Computed values

With HSE06 ΔSCF, we obtain for an O atom (bonded to 4 Hf at 2.08 to 2.20 Å; 2.7 Å from the defect's centre; 5.2 Å into the monoclinic HfO2 from the interface) at an O vacancy (charge -2; 5.9 Å into the monoclinic HfO2 from the interface) in a stack of m-HfO2(001)/a-SiO2 heterostructure (remark: atoms' shifts narrowly missed their lab check; one small model of the interface) an O 1s binding energy shift with respect to the same atom without the defect of -0.65 eV.
With HSE06-D3(BJ)//r2SCAN+rVV10, we obtain for the etch step (*Ge)2(*GeF)GeF + H2O(g) → (*Ge)2GeF(OH) + *GeHF (H2O breaking the Ge-Ge dimer bond) on Ge(100)-2×1 with the dangling bond of every dimer atom saturated by one F (1.28 nm² cell) (remark: its k-points omit Γ, so the gap may be too wide) a theoretical initial thin-slab band gap including surface states of 1.74 eV, a HOMO level of the slab before the etch step (E_vac = 0) of -7.59 eV, a slab conduction band minimum (CBM) including surface states, relative to vacuum, before reaction of -5.85 eV and a theoretical band gap of the thin slab with adsorbed products, including surface states of 1.78 eV.
Calculations on cadmium diffusion by exchange with a vacancy in Ni3Si (Pm-3m, cubic) (on Ni's site, paired with a vacancy of Ni) with PBEsol on r2SCAN geometries (remark: the same calculation in r2SCAN missed its lab check; an upper bound) yield a Q at fixed vacancy concentration of 0.82 eV.
Calculations on GaN:Be,Ti (8.33 and 8.33 cat%, respectively), layered hexagonal structure with the layers fixed flat (stress-free, one quasi-random Ga40Be4Ti4N48 cell) with r2SCAN+rVV10 (remark: not checked against measurements) yield an a-axis lattice parameter of 3.271 Å and a unit-cell parameter c of 4.706 Å.
With DFT-r2SCAN, we obtain for a free-standing 1.91 nm thick (001) film of RhSi (Pnma) (24 atomic layers, both faces Si-terminated and cut 0.93 Å above the next Rh layer, 300 K, current along [010]) (remark: not checked against measurements) a conductance per unit width in the ballistic limit (Fermi energy shifted by -0.2 eV) of 8.18 G₀/nm, a conductance per unit width in the ballistic limit (Fermi energy shifted by -0.1 eV) of 7.50 G₀/nm, a conductance per unit width in the ballistic limit (Fermi energy shifted by +0.1 eV) of 12.3 G₀/nm and a conductance per unit width in the ballistic limit (Fermi energy shifted by +0.2 eV) of 14.6 G₀/nm.
With DFT-HSE06, we obtain for Mg on Ga's site with added H near the interface of amorphous Al2O3 on β-Ga2O3(-201) (2.2 Å into the β-Ga2O3 from interface 1) (remark: one site in one model; its depth differs with its charge; not checked against measurements) a passivation reaction energy (negative if exothermic) exchanging atoms with H2 molecules (Fermi level at mid-gap of β-Ga2O3) of -1.60 eV.
With r2SCAN+rVV10, we obtain for Pb-doped, O-deficient anatase TiO2 (1 Pb_Ti + 1 V_O in 16 f.u.) (lowest arrangement found, stress-free, space group Pm, the ideal anatase cell's axes a ≤ b) (remark: this method missed its lab check; the cell is polar, so this may be a frozen ferroelectric's response) a fraction of the c-axis ionic permittivity due to the soft mode of 0.28.
Calculations on the dissociation of adsorbed SiCl3F into adsorbed SiCl3 and F on Ni/Si-terminated NiSi(010) (b < a < c setting) with optB88-vdW//rev-vdW-DF2 (remark: not checked against measurements) yield an energy change of the surface reaction, each species adsorbed on its own of -0.98 eV.
Calculations on an ordered monolayer of the carboxylic acid C19H38O2 (R-COOH → RCOO* + H*, R = octadecyl, H* on a surface anion) on bare AlN(10-10) with rev-vdW-DF2 (remark: not checked against measurements; a small difference, which magnifies errors) yield a differential reaction energy per molecule from 2.59 to 3.24 molecules/nm² (negative = favorable) of -6.1 eV and a differential reaction energy per molecule from 3.24 to 4.32 molecules/nm² (negative = favorable) of -3.8 eV.
Calculations on the reaction CCCC(CF)O* → CCCC(C)O* + F* on Al/Cu-terminated θ-CuAl2(101) with rev-vdW-DF2 (remark: this method missed its lab check; the surface itself rearranges; the barrier may be far too high, as the top wasn't joined to the reactant; no saddle, as the path falls straight to the products) yield a barrier along the proposed path, relative to the adsorbed reactant of 0.69 eV.
Calculations on (001)-oriented polar orthorhombic ZrO2 (space group Pca2_1) between short-circuited (110)-oriented molybdenum electrodes (8 cation planes thick, bcc Mo strained to fit the film, abrupt single-domain model, polarization counted from cubic fluorite, with 1/2 O added and 1/2 H added for each outermost cation at its top interface, polarized toward the top interface) with r2SCAN+rVV10 (remark: not checked against measurements) yield a film-center-to-bulk ratio of out-of-plane polarization of 97 %.
With harmonic transition-state theory on rev-vdW-DF2, we obtain for Al(CH3CH(CH2)CH3)F2* → Al(CH3CH(CH2)CH3)F* + F* on the Al-terminated NiAl(100) surface (remark: this method missed its lab check on barriers) a log₁₀ of the forward rate constant kf (s⁻¹) at 200 °C of 8.8, a log₁₀ of the forward rate constant kf (s⁻¹) at 300 °C of 9.6, a log₁₀ of the forward rate constant kf (s⁻¹) at 400 °C of 10.1, a log10 of the reverse rate constant in s⁻¹ at 300 °C, per site at unit coverages of 9.5 and a log10 of the reactive sticking probability at 300 °C of 0.0.
With r2SCAN+rVV10, we obtain for an anatase cell of 12 TiO2 units with 4 of its Ti sites occupied by P and 1 left vacant (lowest arrangement found, stress-free, space group P1, the ideal anatase cell's axes a ≤ b) (remark: this method missed its lab check; the anatase cell is partly reconstructed) an ω_soft (E ∥ a) of 344 cm⁻¹, a soft phonon frequency for polarization along b of 326 cm⁻¹, an ω_soft (E ∥ c) of 344 cm⁻¹, a relative weight of the soft mode in the phonon part of the permittivity (E ∥ a) of 0.08, a soft-mode share of the b-axis lattice permittivity of 0.12 and a fraction of the c-axis ionic permittivity due to the soft mode of 0.11.
With r2SCAN ΔSCF, we obtain for germanium incorporated on the yttrium sublattice next to nitrogen incorporated on the oxygen sublattice in cubic O3Y2 (Ia-3, cubic) (charge -2, on the Y site with 6 O at 2.28 Å, atom: N with 1 Ge at 1.86 Å and 3 Y at 2.28 to 2.36 Å, part of the defect) (remark: such values missed their lab check) a N 1s core-level binding energy shift relative to substitutional N on the O site in charge state -1 of 0.64 eV, an initial-state N 1s binding-energy shift with respect to the N_O defect with charge -1 of 0.62 eV and a final-state component of the N 1s CLS (vs. N_O with q = -1) of 0.02 eV.
With r2SCAN+rVV10, we obtain for the removal of one surface atom as CCl2(g) on diamond(100)-(2×1), with one H on each dimer atom, after adsorbing 2.0 HCl per nm² (1.01 nm² cell) (remark: not checked against measurements; a rebuilt layer, which a real surface needn't reach; an upper bound) a removal energy of the most easily removed site found, with surface species providing any ligands of 6.27 eV.
Calculations on the reaction Ge-Se + H2 → Ge-H + H-Se of one molecule with one Ge-Se bond in amorphous GeSe (at one 2.53 Å bond picked for a low transition state, with the attacked Ge bonded to 2 Se and 1 Ge, and the leaving Se to 2 Ge at an angle of 99° to the bond) with PBE0-D3(BJ) on r2SCAN+rVV10 geometries (remark: not checked against measurements; a learned potential made the glass) yield an energy of the unreacted molecule adjacent to the bond vs. the isolated molecule and guest-free glass of -0.06 eV.
With PBE0-D3(BJ) on a saddle from the learned potential OrbMol-v2, we obtain for the gas-phase ligand exchange Pt(MeCp)(CH3)3 + GeH4 → PtH(MeCp)(CH3)2 + GeH3CH3 (remark: not checked against measurements; DFT didn't confirm this saddle) an electronic energy of the singlet transition state relative to the separated reactants of 127.6 kJ/mol.
With PBE0-D3(BJ)//ωB97X-D3(BJ), we obtain for the gas-phase ion-pair formation e⁻ + Mo(CO)5(SMe2) → Mo(CO)5⁻ + Me2S⁺ + e⁻ (remark: not checked against measurements) a thermochemical reaction threshold ΔE(0 K) of 7.85 eV.
With rev-vdW-DF2//r2SCAN+rVV10, we obtain for the reaction O-Si(OEt)3* + H2O → O-Si(OH)(OEt)2* + EtOH (co-reactant's ligand exchange; following O-H* + Si(OEt)4 → O-Si(OEt)3* + EtOH; the grafted Si is bonded to one O of the surface) on hydroxylated α-Al2O3(0001), with 15.3 bridging OH per nm² (1.37 nm² cell) (remark: not checked against measurements) a binding energy of the reactant to the surface (negative if bound) of -0.59 eV, a reaction energy after byproduct desorption, relative to the separated reactants of 0.07 eV, a net energy change for adsorption plus surface reaction, starting from separated reactants and excluding product desorption of -0.48 eV and a desorption energy of the gaseous byproduct of 0.55 eV.
With HSE06+D3(BJ), we obtain for V_O near the interface of amorphous SiO2 deposited on monolayer MoS2 (4.5 Å into the amorphous SiO2 from interface 1, total charge 0, reaction: Si-Si + H2O → Si-OH + H-Si) (remark: one path at one site in one model; may include a change elsewhere in the stack; the reactants have a lower arrangement; not checked against measurements) a relative energy of the initial state (zero: separated neutral site and H2O gas molecule) of -0.60 eV.
Calculations on the step CH3OH* + Cl* → CH3O* + HCl* on Mo(110) with a preadsorbed Cl coverage of 8.9 nm⁻² (1.12 nm² cell) with optB88-vdW//rev-vdW-DF2 (remark: the same calculation in rev-vdW-DF2 missed its lab check on clean surfaces' barriers; the saddle has no imaginary mode on a rigid slab) yield an activation energy Ea (reference: reactants adsorbed separately) of 0.63 eV.
Calculations on gaseous AlCl2Br (name: bromodichloroaluminium) with binary-encounter-Bethe (BEB) theory on G0W0 levels//ωB97X-D3(BJ) (remark: not checked against measurements) yield an electron energy at the ionization cross section maximum of 65 eV.
Calculations on Ru transport along the coincidence interface of Rh(111) with TaN(0001) of WC type, Ta-terminated (matched at 16:13 surface cells, rotated by 13.9°, TaN strained by 1.5% and 1.5%) with RPBE (remark: the same calculation in r2SCAN missed its lab check; an idealized interface; not relaxed in its magnetic state) yield a change in diffusion activation energy from bulk to boundary (direction of lowest activation energy) of -0.97 eV and a segregation-corrected activation energy difference, Qgb + E_seg − Q_bulk (easiest direction) of -0.90 eV.
With DFT-HSE06, we obtain for manganese incorporated on the silicon sublattice in 3C-CSi (F-43m, cubic) (3C polytype, charge -1, spin 2, about Cs symmetry, nucleus: Si with 4 C at 1.83 to 1.89 Å, 3.11 Å from the atom with the most spin) a net spin within the atom's Voronoi cell of 0.024 electrons, a s-orbital spin population in the atom's PAW sphere of 0.003 electrons, an integrated p spin density inside the atomic PAW sphere of 0.005 electrons and a d contribution to the site's PAW-sphere spin magnetisation of 0.005 electrons.
With optB88-vdW//rev-vdW-DF2, we obtain for HCOOH(ads) → HCOO(ads) + H(ads) on Ru(0001) with 2.9 nm⁻² of preadsorbed trimethylenemethane (1.02 nm² cell, tmm: trimethylenemethane) (remark: the same calculation in rev-vdW-DF2 missed its lab check on clean surfaces' barriers; the barrier may be too high, as the path starts above the reactants' lowest state; any barrier to entering the layer is left out) a transition-state energy relative to the gas-phase reactant of -0.04 eV.
With PW6B95-D3(BJ)//ωB97X-D3(BJ), we obtain for the gas-phase ligand exchange Pt(CH3)2(1,5-cyclooctadiene) + AlH(CH3)2 → PtH(CH3)(1,5-cyclooctadiene) + Al(CH3)3 (cod: 1,5-cyclooctadiene) (remark: not checked against measurements) a ΔH_rxn at 298 K of -38.8 kJ/mol.
Calculations on an O vacancy near the interface of SiO2 on Si3N4 (model 2) (5.4 Å into the amorphous SiO2 from interface 1, at a site bonded to 2 Si) with DFT-HSE06 (remark: one site in one model; the carrier is trapped on other atoms nearby; its rebonding leaves an atom further out short of a bond) yield a total spin magnetization in charge state +1 of 1 Bohr magnetons, a d_min(Si–Si) across the vacancy, q = +1 of 4.20 Å and a Hirshfeld spin on the main spin-bearing atom, Si, q = +1 of 0.69 Bohr magnetons.
Calculations on gaseous MgCp2 (name: bis(cyclopentadienyl)magnesium) with G0W0@ωB97X-D3(BJ)//ωB97X-D3(BJ) (remark: not checked against measurements) yield a negative of the energy of occupied level 2 relative to vacuum, counted from the highest, degenerate levels grouped of 9.1 eV, a negative of the energy of occupied level 3 relative to vacuum, counted from the highest, degenerate levels grouped of 12.9 eV, a negative of the energy of occupied level 4 relative to vacuum, counted from the highest, degenerate levels grouped of 13.0 eV, a negative of the energy of occupied level 5 relative to vacuum, counted from the highest, degenerate levels grouped of 13.6 eV, a negative of the energy of occupied level 6 relative to vacuum, counted from the highest, degenerate levels grouped of 13.7 eV and a negative of the energy of occupied level 7 relative to vacuum, counted from the highest, degenerate levels grouped of 17.3 eV.
Calculations on Ba on Al's site in InAl3As4 (P-43m) (an ordered alloy) with DD-RSH-CAM (remark: this method missed its lab check) yield a lowest charge state that is stable of -1 e.
Calculations on Ge–Si bond oxidation in Ge(SiH3)(OH)F-SiH3 (SiGe cluster model) by aqueous H2O2 (3 further explicit waters, etchant at 1 mol/L, multistep oxidation) with LC-ωPBE-D3(BJ)/SMD//B3LYP-D4 (remark: this method missed its lab check; the change with temperature is unreliable; rough, as its top isn't a saddle; ωB97M-V's barriers for Ge and SiGe are far above those from measured etch rates) yield a base-10 logarithm of the per-bond Eyring rate in s⁻¹ at 80 °C and an etchant concentration of 1 mol L⁻¹ of -4.4.
Calculations on OZn (P6_3mc, hexagonal) (wurtzite structure, under a constant hydrostatic pressure of 8 GPa, in shear on (0001) along [1-100], other stresses relaxed, stress and strain counted from the hydrostatic state) with DFT-r2SCAN yield a bond distance r_Zn–O (bond with the largest elongation, shear strain 0%) of 1.942 Å, a bond distance r_Zn–O (bond with the largest elongation, shear strain 1.4%) of 1.942 Å, a bond distance r_Zn–O (bond with the largest elongation, shear strain 3.5%) of 1.944 Å, a bond distance r_Zn–O (bond with the largest elongation, shear strain 7%) of 1.947 Å, a bond distance r_Zn–O (bond with the largest elongation, shear strain 10.5%) of 1.951 Å and a bond distance r_Zn–O (bond with the largest elongation, shear strain 14%) of 1.957 Å.
Calculations on the gas-phase ligand-exchange reaction ZrCl4 + GeH4 → ZrHCl3 + GeH3Cl with ωB97X-D3(BJ) yield a length of the reacting Zr–Cl bond in the first reactant of 2.31 Å, a Mayer bond order of the reacting Zr-Cl bond in the first reactant of 1.12, a Zr Hirshfeld charge (first reactant) of 0.63 e, a r(Ge-H) for the reacting bond of reactant 2 of 1.53 Å, a Mayer bond order of the second reactant's reacting germanium–hydrogen bond of 0.96 and a Hirshfeld (stockholder) charge of germanium in the second reactant of 0.24 e.